Computed values

compound & method & result \\
\hline
NV⁻ in diamond at (+0.6, +0.6, 0)% strain, 2.45% ¹³C & r2SCAN with core polarisation & contact coupling a of ¹³C at C1 143 MHz \\
NV⁻ in 3C-SiC at (+1, +1, +1)% strain, 3.55% ¹³C and 1.2% ²⁹Si & PBE (216 sites) and PyCCE & contact coupling a of ¹³C at C1 47.9 MHz; nuclear memories per centre 0.593; Ramsey time T2* 0.944 µs \\